Calculations on the Au2BaGe2(103) surface [I4/mmm] with DFT (r2SCAN) yield a work function Φ of 3.69 eV.
With DFT (r2SCAN), we obtain for the Ir2SrSb2(103) surface [P4/nmm] a work function Φ of 3.91 eV.
With DFT (r2SCAN), we obtain for the Ta2HfN(110) surface [P4/nmm] a work function Φ of 4.03 eV.
Calculations on the TaZrB4(101) surface [Immm] with DFT (r2SCAN) yield a work function Φ of 3.54 eV.
Calculations on the TiZrSc(11-22) surface [P-6m2] with r2SCAN+rVV10 yield a work function Φ of 3.56 eV.
With DFT (r2SCAN), we obtain for the WNb4Si3(321) surface [I4/mcm] a work function Φ of 4.28 eV.
With DFT (r2SCAN), we obtain for the Zr2S(0001) surface [P6_3/mmc] a work function Φ of 4.84 eV.
With r2SCAN+rVV10, we obtain for the Ta3N(010) surface [Immm] a work function Φ of 4.38 eV.
With DFT (r2SCAN), we obtain for the (211) surface of HfTaCo [P4/mbm] (no spin) a work function Φ of 4.19 eV.
Calculations on the (01-11) surface of Pd2Hg [P-3m1] with r2SCAN+rVV10 yield a work function Φ of 4.87 eV.
Calculations on the (110) surface of ZrGe [Pnma] with DFT (r2SCAN) yield a work function Φ of 3.65 eV.
With DFT (r2SCAN), we obtain for the Ga2MoTa8Hf(151) surface [Cccm] a work function Φ of 4.13 eV.
With DFT (PBEsol), we obtain for the BeIrB3(010) surface [Pmn2_1] a work function Φ of 4.59 eV.
Calculations on the Ti5Ca4N9(10-3) surface [C2/m] with DFT (r2SCAN) yield a work function Φ of 2.16 eV.
With DFT (r2SCAN), we obtain for the ZnAgPd2(110) surface [I4/mmm] a work function Φ of 4.52 eV.
With r2SCAN+D4, we obtain for the Hf2CI2(0001) surface [P-3m1] a work function Φ of 3.45 eV.
Calculations on the (310) surface of TaBeB [C2/m] with DFT (r2SCAN) yield a work function Φ of 4.76 eV.
Calculations on the (001) surface of V3AlH [P42/mnm] with DFT (r2SCAN) yield a work function Φ of 3.95 eV.
With DFT (r2SCAN), we obtain for the (010) surface of Ta3Re [Immm] a work function Φ of 4.75 eV.
With DFT (r2SCAN), we obtain for the NbSiSe(001) surface [P4/nmm] a work function Φ of 4.63 eV.
With DFT (PBEsol), we obtain for the (02-21) surface of Ir2Ga2Si [P-3m1] a work function Φ of 4.72 eV.
Calculations on the (331) surface of TiWRe2 [Fm-3m] with DFT (r2SCAN) yield a work function Φ of 4.42 eV.
Calculations on the (11-2) surface of V3B8 [C2/m] with DFT (r2SCAN) yield a work function Φ of 4.86 eV.
With DFT (r2SCAN), we obtain for the (120) surface of NaLi2Zr3Se4S2 [Fddd] a work function Φ of 3.57 eV.
With DFT (PBEsol), we obtain for the Hf2B2N(01-15) surface [R-3m] a work function Φ of 3.63 eV.
Calculations on the AlNb6Ta(111) surface [Pm-3] with DFT (r2SCAN) yield a work function Φ of 3.84 eV.
With r2SCAN+rVV10, we obtain for the (001) surface of CsAu3Ga4 [P4/mmm] a work function Φ of 1.57 eV.
Calculations on the Mo2V(02-21) surface [P-3m1] with DFT (r2SCAN) yield a work function Φ of 4.09 eV.
Calculations on the AlGa4Co(211) surface [I4/mcm] (NSP calculation) with DFT (r2SCAN) yield a work function Φ of 4.32 eV.
Calculations on the (001) surface of YbZrSb [P4/nmm] with DFT (r2SCAN) yield a work function Φ of 2.47 eV.
With DFT (r2SCAN), we obtain for the (302) surface of SrPt2Ge2 [P21/c] a work function Φ of 3.84 eV.
With r2SCAN+rVV10, we obtain for the Al2GaAg(10-11) surface [R-3m] a work function Φ of 4.31 eV.